Simulation summary

[r²SCAN] Ni6ZnAl8 (space group R-3), neutral Ni-on-Al antisite (6-fold site), 60-atom cell: mean radial shift ⟨Δr⟩ of the defect's first neighbours (negative if inward) = 0.008 angstrom, max. displacement of host atoms = 0.085 angstrom